Computed values

Ba₂Pd₃ZnGa₄ (P-4m2)
functional: r²SCAN
occupation n_5p per Ba atom: 5.9
occupied Ba 5p band center relative to the Fermi level: -13.39 eV
occupation n_4d per Pd atom: 9.4
occupied Pd 4d band center relative to the Fermi level: -3.19 eV
occupation n_3d per Zn atom: 10
occupied Zn 3d band center relative to the Fermi level: -7.46 eV